Relaxed structures from a DFT study of these cases:
- Ti in place of one Mo atom in the top plane of the Mo(111) surface
- Ti in place of one Mo atom 0.7 Å below the Mo(111) surface
- Ti in place of one Mo atom 2.5 Å below the Mo(111) surface
- Ti in place of one Mo atom 5.2 Å below the Mo(111) surface

They can include metastable forms, forms that only their symmetry keeps from distorting, and reference structures, such as a clean host or a free molecule. Many lattices were held, and may come from another functional. Learned potentials proposed many of the starting structures, and made any amorphous part.

A slab (35 Mo and 1 Ti atoms), relaxed in rev-vdW-DF2 with the first 9 atoms held:
36
Lattice="7.7127 0 0 -3.8564 6.6794 0 0 0 23.5" pbc="T T F"
Mo 2.571 0 5.5
Mo -1.286 2.227 5.5
Mo 2.571 4.453 5.5
Mo 5.142 0 6.409
Mo 1.286 2.227 6.409
Mo -2.571 4.453 6.409
Mo 0 0 7.318
Mo 3.856 2.227 7.318
Mo 0 4.453 7.318
Mo 2.573 0.003 8.08
Mo 6.424 2.226 8.08
Mo 2.573 4.45 8.08
Mo 5.14 0.004 9.048
Mo 1.29 2.226 9.048
Mo 5.14 4.449 9.048
Mo 0 0 9.96
Mo 3.856 2.226 9.981
Mo 0 4.453 9.96
Mo -1.279 2.226 10.883
Mo 2.568 4.459 10.883
Mo -1.289 6.674 10.883
Mo 1.283 2.226 11.803
Mo -2.57 4.455 11.803
Mo 1.286 6.678 11.803
Mo 0 0 12.698
Mo 3.856 2.227 12.706
Mo 0 4.453 12.698
Mo 2.581 0.018 13.677
Mo 6.406 2.227 13.677
Mo 2.581 4.435 13.677
Mo 1.254 2.226 14.407
Mo -2.555 4.48 14.408
Mo 1.301 6.653 14.407
Mo 0 0 15.157
Mo 0 4.453 15.158
Ti 3.856 2.227 15.258

A slab (35 Mo and 1 Ti atoms), relaxed in rev-vdW-DF2 with the first 9 atoms held:
36
Lattice="7.7127 0 0 -3.8564 6.6794 0 0 0 23.5" pbc="T T F"
Mo 2.571 0 5.5
Mo -1.286 2.227 5.5
Mo 2.571 4.453 5.5
Mo 5.142 0 6.409
Mo 1.286 2.227 6.409
Mo -2.571 4.453 6.409
Mo 0 0 7.318
Mo 3.856 2.227 7.318
Mo 0 4.453 7.318
Mo 2.573 0 8.075
Mo 6.426 2.224 8.075
Mo 2.57 4.455 8.076
Mo 1.286 2.227 9.048
Mo -2.571 4.453 9.048
Mo 5.142 0 9.063
Mo 0.005 0 9.96
Mo 3.854 2.231 9.96
Mo -0.002 4.449 9.96
Mo 2.571 0 10.883
Mo -1.286 2.226 10.883
Mo 2.57 4.454 10.883
Mo 5.142 0 11.787
Mo 1.285 2.227 11.794
Mo -2.571 4.453 11.794
Mo 7.708 0 12.721
Mo 3.859 2.223 12.721
Mo 0.002 4.457 12.721
Mo 2.585 0 13.653
Mo 6.42 2.214 13.653
Mo 2.563 4.466 13.653
Ti 5.141 0 14.447
Mo 1.285 2.227 14.421
Mo -2.571 4.453 14.421
Mo 0.08 0 15.167
Mo 3.816 2.297 15.167
Mo -0.041 4.383 15.168

A slab (35 Mo and 1 Ti atoms), relaxed in rev-vdW-DF2 with the first 9 atoms held:
36
Lattice="7.7127 0 0 -3.8564 6.6794 0 0 0 23.5" pbc="T T F"
Mo 2.571 0 5.5
Mo -1.286 2.227 5.5
Mo 2.571 4.453 5.5
Mo 5.142 0 6.409
Mo 1.286 2.227 6.409
Mo -2.571 4.453 6.409
Mo 0 0 7.318
Mo 3.856 2.227 7.318
Mo 0 4.453 7.318
Mo 2.57 0.001 8.076
Mo -1.286 2.226 8.076
Mo 2.572 4.453 8.076
Mo 1.284 2.229 9.049
Mo -2.567 4.453 9.049
Mo 1.284 6.676 9.049
Mo 0 0 9.955
Mo 3.856 2.227 9.955
Mo 0 4.453 9.964
Mo 2.568 0.005 10.891
Mo 6.425 2.222 10.891
Mo 2.576 4.453 10.891
Mo 5.148 0.01 11.795
Mo 1.291 2.216 11.795
Mo 5.13 4.453 11.795
Mo 0 0 12.708
Mo 3.856 2.226 12.708
Ti 0 4.453 12.683
Mo -1.279 2.238 13.691
Mo 2.558 4.453 13.691
Mo -1.279 6.669 13.691
Mo 1.284 2.229 14.415
Mo -2.568 4.453 14.415
Mo 1.284 6.677 14.415
Mo 0 0 15.153
Mo 3.856 2.226 15.153
Mo 0 4.453 15.169

A slab (35 Mo and 1 Ti atoms), relaxed in rev-vdW-DF2 with the first 9 atoms held:
36
Lattice="7.7127 0 0 -3.8564 6.6794 0 0 0 23.5" pbc="T T F"
Mo 2.571 0 5.5
Mo -1.286 2.227 5.5
Mo 2.571 4.453 5.5
Mo 5.142 0 6.409
Mo 1.286 2.227 6.409
Mo -2.571 4.453 6.409
Mo 0 0 7.318
Mo 3.856 2.227 7.318
Mo 0 4.453 7.318
Mo 2.572 0.002 8.085
Mo 6.424 2.226 8.085
Mo 2.572 4.451 8.085
Mo 1.281 2.226 9.044
Mo -2.569 4.457 9.043
Mo 1.287 6.676 9.044
Mo 0 0 9.966
Ti 3.856 2.226 9.966
Mo 0 4.453 9.966
Mo -1.274 2.226 10.888
Mo 2.565 4.463 10.888
Mo -1.291 6.669 10.888
Mo 1.285 2.226 11.802
Mo -2.571 4.454 11.802
Mo 1.286 6.679 11.802
Mo 0 0 12.71
Mo 3.856 2.226 12.696
Mo 0 4.453 12.711
Mo 2.574 0.005 13.697
Mo 6.421 2.226 13.697
Mo 2.574 4.448 13.696
Mo 5.142 -0.001 14.429
Mo 1.285 2.226 14.429
Mo -2.571 4.453 14.429
Mo 0 0 15.163
Mo 3.856 2.226 15.159
Mo 0 4.453 15.163
